Simulation summary

Nb<sub>6</sub>AsPS<sub>12</sub> in Pm, no. 6 | r2SCAN (remark: doubtful: the cell and its end members may not have kept one structure) | enthalpy of mixing ΔH<sub>mix</sub> from the P21/m end members Nb<sub>3</sub>AsS<sub>6</sub> and Nb<sub>3</sub>PS<sub>6</sub> 0.191 meV/atom